Computed values

a free-standing (100) film of 6 cation layers cut from antipolar orthorhombic (Pbca) Hf0.5Zr0.5O2, indexed on a 10.0 × 5.2 × 5.1 Å cell, Hf and Zr in alternate planes, with 2 × (O added as a peroxide) on each face per 27 Å² cell / r²SCAN+rVV10 (remark: not checked against measurements; the bare film is only metastable) / surface peroxide formation energy E_f per extra O atom (bare slab reference, O2 reservoir, negative if favorable) 0.072 eV / IP − IP_bare (each from the bulk valence band edge and averaged over both faces) 1.73 eV
freestanding (011)-oriented ZrO2 thin film 8 cation layers thick, cut from the ferroelectric orthorhombic Pca2_1 phase, polar axis c, with 3 H2O taken up on each face and 1 × (H⁺ taken off on the positive face and H⁺ added on the negative face) per 38 Å² cell / PBEsol on r²SCAN+rVV10 geometries (remark: not checked against measurements; the bare film is only metastable) / ΔE per cell for H2O uptake by the bare film (ΔE < 0 is favorable) -8.588 eV